DFT results

Within DFT (r2SCAN), Cu substituting for Al at the Σ5 (310)[001] symmetric tilt grain boundary in L12 Al3Sc (substituting for Al 0.4 Å from the boundary plane, one solute atom per 1.06 nm²) (remark: not checked against measurements) is found to have a segregation energy relative to a substitutional site in bulk Al3Sc (negative = favorable segregation) of -0.47 eV.